Relaxed structures from a DFT study of these cases:
- interstitial N in Ru2Al3 (I4/mmm)
- off-center N on Al's site in Ru2Al3 (I4/mmm)
- off-center N on Ru's site in Ru2Al3 (I4/mmm)
- N at a vacancy of Ru near Ru on Al's site in Ru2Al3 (I4/mmm)

They can include metastable forms and reference structures, such as a clean host or a free molecule. Learned potentials proposed many of the starting structures, and made any amorphous part.

A periodic cell (Al146NRu98, net moment 1.9 μB), relaxed in r2SCAN:
245
Lattice="0 0 -14.2891 -10.7692 -10.7692 7.1445 -10.7692 10.7692 7.1445" pbc="T T T"
Ru -1.576 -1.523 -12.83
Ru -1.515 1.515 -12.761
Al -3.083 -3.075 -11.509
Al -3.085 -0.006 -11.51
Al -3.064 3.064 -11.504
Al -1.488 1.488 -9.955
Al -4.616 -1.541 -9.914
Al -4.612 1.534 -9.914
Al -4.598 4.598 -9.915
Ru -6.146 -6.148 -8.656
Ru -6.153 -3.077 -8.656
Ru -6.152 -0.001 -8.657
Ru -3.063 -0.003 -8.67
Ru -6.149 3.073 -8.659
Ru -3.065 3.065 -8.665
Ru -6.139 6.139 -8.668
Ru -0.01 0.01 -8.568
Al -7.679 -7.679 -7.154
Al -4.611 -1.538 -7.151
Al -7.668 4.604 -7.156
Al -7.662 7.662 -7.192
Al -7.696 -4.613 -7.146
Al -7.694 -1.539 -7.146
Al -1.551 -1.538 -7.121
Al -7.688 1.537 -7.145
Al -4.613 1.536 -7.15
Al -1.548 1.548 -7.138
Al -4.622 4.622 -7.139
Ru -10.736 10.736 -7.148
Ru -9.246 -9.194 -5.685
Ru -9.231 6.114 -5.69
Ru -12.308 -6.16 -5.629
Ru -9.226 -6.143 -5.63
Ru -12.308 -3.08 -5.634
Ru -9.23 -3.075 -5.632
Ru -6.156 -3.079 -5.637
Ru -3.085 -3.084 -5.632
Ru -12.307 0.001 -5.636
Ru -9.231 -0.002 -5.634
Ru -6.154 0.001 -5.635
Ru -3.08 0.003 -5.627
Ru -0.002 0.002 -5.577
Ru -12.304 3.084 -5.633
Ru -9.231 3.062 -5.635
Ru -6.157 3.081 -5.633
Ru -3.086 3.086 -5.635
Ru -12.275 6.194 -5.619
Ru -6.183 6.183 -5.62
Al -10.605 7.843 -4.495
Al -7.843 7.843 -4.498
Al -10.586 10.586 -4.526
Al -10.763 -7.685 -4.365
Al -7.694 -7.686 -4.364
Al -13.841 -4.619 -4.372
Al -10.769 -4.615 -4.374
Al -7.691 -4.615 -4.374
Al -4.626 -4.626 -4.381
Al -13.84 -1.538 -4.376
Al -10.77 -1.538 -4.376
Al -7.692 -1.538 -4.375
Al -4.624 -1.541 -4.38
Al -1.56 -1.546 -4.356
Al -13.84 1.543 -4.374
Al -10.769 1.538 -4.374
Al -7.692 1.538 -4.374
Al -4.623 1.546 -4.378
Al -1.557 1.557 -4.37
Al -13.823 4.64 -4.373
Al -10.76 4.618 -4.374
Al -7.702 4.618 -4.373
Al -4.635 4.635 -4.373
N -9.213 9.213 -4.319
Al -12.303 -6.158 -2.77
Al -9.228 -6.153 -2.769
Al -15.378 -3.076 -2.774
Al -12.307 -3.077 -2.77
Al -9.231 -3.077 -2.772
Al -6.155 -3.08 -2.772
Al -3.101 -3.094 -2.787
Al -15.379 0.001 -2.773
Al -12.307 0 -2.77
Al -9.231 0 -2.77
Al -6.154 0.001 -2.772
Al -3.093 0.006 -2.783
Al -0.008 0.008 -2.8
Al -15.368 3.095 -2.775
Al -12.302 3.084 -2.775
Al -9.23 3.077 -2.772
Al -6.158 3.085 -2.774
Al -3.09 3.09 -2.776
Al -15.378 6.158 -2.771
Al -12.258 6.202 -2.8
Al -9.23 6.192 -2.764
Al -6.197 6.197 -2.8
Al -12.266 9.229 -2.772
Al -9.224 9.224 -2.496
Ru -10.766 -7.706 -1.525
Ru -13.842 -4.62 -1.514
Ru -10.768 -4.617 -1.513
Ru -7.693 -4.616 -1.512
Ru -4.622 -4.623 -1.511
Ru -16.936 -1.539 -1.517
Ru -13.849 -1.538 -1.507
Ru -10.769 -1.538 -1.511
Ru -7.691 -1.538 -1.515
Ru -4.615 -1.541 -1.517
Ru -1.551 -1.546 -1.538
Ru -13.844 1.544 -1.516
Ru -10.768 1.54 -1.512
Ru -7.689 1.541 -1.514
Ru -4.613 1.545 -1.517
Ru -1.523 1.523 -1.504
Ru -16.919 1.551 -1.525
Ru -13.834 4.626 -1.522
Ru -10.766 4.624 -1.52
Ru -7.694 4.625 -1.52
Ru -4.623 4.623 -1.519
Ru -13.835 7.694 -1.52
Ru -10.781 7.679 -1.423
Ru -7.675 7.675 -1.421
Al -9.231 -9.218 0.024
Al -12.305 -6.156 -0.005
Al -9.231 -6.158 -0.006
Al -15.373 -3.101 -0.012
Al -12.306 -3.082 -0.001
Al -9.23 -3.076 -0.001
Al -6.156 -3.074 -0.001
Al -3.09 -3.09 -0.009
Al -18.472 0.019 -0.04
Al -15.377 0.027 -0.012
Al -12.307 0.004 -0.001
Al -9.228 0 -0.001
Al -6.155 0 0
Al -3.095 0.016 -0.009
Al -15.391 3.066 0.003
Al -12.308 3.079 -0.005
Al -9.229 3.08 -0.005
Al -6.156 3.078 -0.003
Al -3.066 3.066 0.007
Al -12.32 6.139 0.008
Al -9.232 6.138 0.022
Al -6.137 6.137 0.008
Al -15.379 6.154 -0.006
Al -9.229 9.229 0.101
Ru -10.772 -7.689 1.518
Ru -7.685 -7.685 1.513
Ru -13.851 -4.612 1.512
Ru -10.77 -4.615 1.509
Ru -7.691 -4.613 1.507
Ru -16.883 -1.538 1.454
Ru -13.832 -1.538 1.509
Ru -10.767 -1.538 1.51
Ru -7.694 -1.539 1.513
Ru -4.626 -1.543 1.515
Ru -16.963 1.505 1.525
Ru -13.853 1.535 1.512
Ru -10.77 1.538 1.509
Ru -7.689 1.539 1.511
Ru -4.609 1.539 1.515
Ru -16.925 4.61 1.506
Ru -13.857 4.603 1.51
Ru -10.772 4.609 1.514
Ru -7.689 4.609 1.515
Ru -4.604 4.604 1.51
Ru -10.774 7.686 1.558
Ru -7.68 7.68 1.55
Al -18.613 -0.164 2.65
Al -9.223 -9.209 2.788
Al -12.315 -6.146 2.767
Al -9.228 -6.145 2.765
Al -6.144 -6.143 2.764
Al -15.388 -3.067 2.772
Al -12.307 -3.077 2.771
Al -9.231 -3.077 2.769
Al -6.154 -3.078 2.77
Al -15.387 -0.009 2.771
Al -12.307 0 2.771
Al -9.231 0.001 2.769
Al -6.155 0 2.771
Al -15.409 3.054 2.771
Al -12.312 3.071 2.771
Al -9.231 3.071 2.769
Al -6.15 3.072 2.772
Al -12.327 6.132 2.773
Al -9.23 6.139 2.781
Al -6.13 6.13 2.774
Al -9.217 9.217 2.806
Al -16.971 1.489 4.345
Al -10.786 7.67 4.346
Al -7.661 7.661 4.344
Al -10.775 -7.676 4.362
Al -7.675 -7.668 4.358
Al -13.854 -4.611 4.371
Al -10.771 -4.615 4.373
Al -7.69 -4.614 4.373
Al -16.961 -1.54 4.381
Al -13.846 -1.539 4.373
Al -10.769 -1.538 4.374
Al -7.692 -1.538 4.373
Al -19.998 1.496 4.372
Al -13.853 1.532 4.37
Al -10.769 1.538 4.375
Al -7.692 1.538 4.375
Al -16.927 4.609 4.374
Al -13.864 4.599 4.37
Al -10.77 4.61 4.371
Al -7.694 4.609 4.371
Ru -9.224 -9.218 5.606
Ru -12.315 -6.156 5.628
Ru -9.229 -6.154 5.627
Ru -15.394 -3.075 5.625
Ru -12.31 -3.081 5.631
Ru -9.231 -3.078 5.63
Ru -15.394 -0.003 5.624
Ru -12.309 -0.001 5.633
Ru -9.231 0 5.634
Ru -18.463 3.066 5.624
Ru -15.395 3.065 5.622
Ru -12.313 3.075 5.628
Ru -9.231 3.08 5.638
Ru -12.32 6.15 5.619
Ru -9.23 6.166 5.628
Ru -9.229 9.229 5.611
Ru -18.448 0.012 5.722
Al -10.785 -7.674 7.135
Al -13.847 -4.613 7.141
Al -10.769 -4.614 7.144
Al -13.849 -1.54 7.139
Al -10.769 -1.541 7.144
Al -13.849 1.539 7.14
Al -10.773 1.538 7.144
Al -16.924 4.61 7.139
Al -13.835 4.622 7.148
Al -10.796 4.607 7.132
Al -10.789 7.703 7.104
Al -16.908 -1.538 7.167
Al -16.908 1.551 7.152
Ru -15.378 -3.08 8.659
Ru -18.455 0.005 8.702
Ru -15.379 0.003 8.659
Ru -15.372 3.088 8.655
Ru -15.379 6.156 8.651
Al -16.908 -1.54 9.926
Al -16.901 1.558 9.917
Al -18.439 0.017 11.49
